the Sc2 Se2 Te1 (013) surface (Fddd, #70) was studied in HSE06, as a correction to r2SCAN+rVV10 (remark: about 0.3 eV more on a face of like energy), where its IP (HSE06, most stable facet) equals 5.00 eV and its HSE06 electron affinity equals 4.48 eV.